Calculated properties

Task: estimate the DFT-r2SCAN result for Mo2AsP (space group Imm2).
Answer: heat of formation -0.44 eV/atom

Task: estimate the DFT-r2SCAN result for SrNbTeO6 (space group P-31c).
Answer: heat of formation -2.27 eV/atom